DFT-r2SCAN predicts that MgPdAuSn (F-43m) has a shear elastic modulus of 22.4 GPa, an E-modulus of 62.8 GPa, a Poisson's ratio ν of 0.40, a mass density of 10.4 g/cm3, a modulus of hydrostatic compression of 106 GPa and a universal anisotropy index (5G_V/GR + KV/KR − 6) of 5.8.
r2SCAN+rVV10 gives Ba4N2F (R-3m) a shear elastic modulus of 7.2 GPa, an E-modulus of 19.9 GPa, a Poisson's ratio ν of 0.39, a mass density of 5.12 g/cm3, a modulus of hydrostatic compression of 29.6 GPa and a universal anisotropy index (5G_V/GR + KV/KR − 6) of 30.
DFT-r2SCAN predicts that La2Mg4CoPt (Amm2) has a shear elastic modulus of 27.4 GPa, an E-modulus of 70.3 GPa, a Poisson's ratio ν of 0.28, a mass density of 5.57 g/cm3, a modulus of hydrostatic compression of 53.6 GPa and a universal anisotropy index (5G_V/GR + KV/KR − 6) of 1.2.
DFT-r2SCAN gives Aurivillius-phase CaBi4Ti4O15 (Cmc2_1) a shear elastic modulus of 58.8 GPa, an E-modulus of 146 GPa, a Poisson's ratio ν of 0.24, a mass density of 7.19 g/cm3, a modulus of hydrostatic compression of 91.5 GPa and a universal anisotropy index (5G_V/GR + KV/KR − 6) of 0.55.
r2SCAN+U predicts that NiP2O7 (R-3) has a shear elastic modulus of 65.6 GPa, an E-modulus of 159 GPa, a Poisson's ratio ν of 0.21, a mass density of 3.33 g/cm3, a modulus of hydrostatic compression of 83.8 GPa and a universal anisotropy index (5G_V/GR + KV/KR − 6) of 0.78.
r2SCAN+rVV10 gives LaNi4Bi12 (Im-3) a shear elastic modulus of 21.5 GPa, an E-modulus of 58.6 GPa, a Poisson's ratio ν of 0.36, a mass density of 10.7 g/cm3, a modulus of hydrostatic compression of 71.9 GPa and a universal anisotropy index (5G_V/GR + KV/KR − 6) of 0.71.
DFT-r2SCAN predicts that Sc6SiAs2Te3 (C2/m) has a shear elastic modulus of 50.6 GPa, an E-modulus of 125 GPa, a Poisson's ratio ν of 0.23, a mass density of 5.00 g/cm3, a modulus of hydrostatic compression of 76.8 GPa and a universal anisotropy index (5G_V/GR + KV/KR − 6) of 0.42.
DFT-r2SCAN gives Zr2ZnP (P21/m) a shear elastic modulus of 86.2 GPa, an E-modulus of 214 GPa, a Poisson's ratio ν of 0.24, a mass density of 6.58 g/cm3, a modulus of hydrostatic compression of 137 GPa and a universal anisotropy index (5G_V/GR + KV/KR − 6) of 0.64.
DFT-r2SCAN gives HfZrIn2 (P4/mmm) a shear elastic modulus of 57.2 GPa, an E-modulus of 145 GPa, a Poisson's ratio ν of 0.27, a mass density of 9.58 g/cm3, a modulus of hydrostatic compression of 103 GPa and a universal anisotropy index (5G_V/GR + KV/KR − 6) of 0.74.
DFT-r2SCAN gives KSrScSi2O7 (P2_1/c) a shear elastic modulus of 53.5 GPa, an E-modulus of 136 GPa, a Poisson's ratio ν of 0.27, a mass density of 3.59 g/cm3, a modulus of hydrostatic compression of 97.2 GPa and a universal anisotropy index (5G_V/GR + KV/KR − 6) of 0.52.
r2SCAN+U predicts that ScMoO2 (C2/c) has a shear elastic modulus of 64.3 GPa, an E-modulus of 167 GPa, a Poisson's ratio ν of 0.30, a mass density of 5.14 g/cm3, a modulus of hydrostatic compression of 137 GPa and a universal anisotropy index (5G_V/GR + KV/KR − 6) of 1.3.
r2SCAN+U gives Bi2NiGaO6 (R3) a shear elastic modulus of 59.3 GPa, an E-modulus of 154 GPa, a Poisson's ratio ν of 0.30, a mass density of 8.73 g/cm3, a modulus of hydrostatic compression of 122 GPa and a universal anisotropy index (5G_V/GR + KV/KR − 6) of 0.29.
DFT-r2SCAN predicts that LaNiRhGa (R3m) has a shear elastic modulus of 29.3 GPa, an E-modulus of 79.1 GPa, a Poisson's ratio ν of 0.35, a mass density of 8.01 g/cm3, a modulus of hydrostatic compression of 86.0 GPa and a universal anisotropy index (5G_V/GR + KV/KR − 6) of 1.0.
DFT-r2SCAN gives CoIr4Ga3 (I4/mmm) a shear elastic modulus of 105 GPa, an E-modulus of 277 GPa, a Poisson's ratio ν of 0.32, a mass density of 15.9 g/cm3, a modulus of hydrostatic compression of 250 GPa and a universal anisotropy index (5G_V/GR + KV/KR − 6) of 0.15.
DFT-r2SCAN gives Y2Rh6B (Fm-3m) a shear elastic modulus of 85.7 GPa, an E-modulus of 223 GPa, a Poisson's ratio ν of 0.30, a mass density of 9.83 g/cm3, a modulus of hydrostatic compression of 189 GPa and a universal anisotropy index (5G_V/GR + KV/KR − 6) of 0.10.
r2SCAN+rVV10 gives CsGa3S5 (P2_1/c) a shear elastic modulus of 15.0 GPa, an E-modulus of 37.2 GPa, a Poisson's ratio ν of 0.24, a mass density of 3.57 g/cm3, a modulus of hydrostatic compression of 23.0 GPa and a universal anisotropy index (5G_V/GR + KV/KR − 6) of 0.29.